DFT results

We ran r2SCAN+D3(BJ) on Bi4Se4I3Cl (Cm) and found that its cell volume per atom is 33.9 Å^3/atom.
When Zr4Ta4CuAu3 (No. 107) is calculated with r2SCAN+D3(BJ)-ATM, the near-Fermi-level density of states (DOS, window half-width ≈ 0.4 eV) is 0.782 states/eV per atom.
We ran LDA on CaCuBN (No. 129) and found that its calculated VBM–CBM gap is 0.00 eV.
We ran LDA on Ga2Al2N3As (No. 156) (under biaxial strain of +3% in the (0001) plane) and found that its near-Fermi-level density of states (DOS, window half-width ≈ 0.2 eV) is 0.084 states/eV per atom.
We ran HSE06 on ordered Ga0.8Al0.2 (No. 12) (remark: without LO-TO splitting) and found that its highest-frequency Γ mode without LO–TO splitting is 201 1/cm.
We ran LDA on MoTe2 (P-6m2) (+2% biaxial strain in the (0001) plane) and found that its strain-induced change in total energy is 9.316 meV/atom and its average in-plane normal stress (+ tensile, − compressive) is 2.786 GPa.
When LaNiCuGa (No. 160) (+1.5% axial strain in the [1-100] direction) is calculated with MACE-MPA-0 (machine-learned potential), the lowest optical-branch frequency at the BZ center (negative for an imaginary mode) is 71.65 1/cm.
We ran r2SCAN+SOC on In3AlSb2As2 (C2) and found that its cell volume per atom is 30.1 Å^3/atom.
We ran PET-OMat-S (machine-learned potential) on ordered Ge0.4375Si0.5625 (No. 156) and found that its formation energy is 0.03 eV atom⁻¹.
We ran PBEsol on Al2STe2 (No. 109) (remark: doubtful: the cell is unstable against strain in DFT) and found that its elastic constant C11 is 66.06 GPa, its elastic constant C12 is 13.92 GPa, its elastic constant C13 is 6.10 GPa, its elastic constant C33 is 33.65 GPa and its elastic constant C44 is 12.39 GPa.
When MgMoRh2 (P4/mmm) is calculated with LDA, the formation energy is -0.33 eV atom⁻¹.
We ran PET-OMat-S (machine-learned potential) on NbCrCo (No. 74) (at p = 12 GPa) and found that its cell volume per atom is 12.6 Å^3/atom.
We ran MACE-MPA-0 (machine-learned potential) on LuScTi4Co6 (No. 139) and found that its K_0 is 136 GPa.
We ran PBEsol on CuAlSSe (No. 9) and found that its v_t (polycrystal) is 2.769 km s⁻¹ and its Debye characteristic temperature from elastic data is 342.7 K.
When Zr6CN5 (No. 123) is calculated with PBEsol, the formation energy is -1.78 eV atom⁻¹.
When α-ThSi2-type LaGe2 (I41/amd) is calculated with LDA, the cell volume per atom is 22.9 Å^3/atom.